First-principles data

When Ti6InGaN2 (titanium indium gallium nitride) (Fm-3m) is calculated with GGA-PBEsol (remark: doubtful: the cell and its end members may not have kept one structure), the mixing enthalpy with respect to Pm-3m Ti3InN and Pm-3m Ti3GaN is 7.618 meV/atom.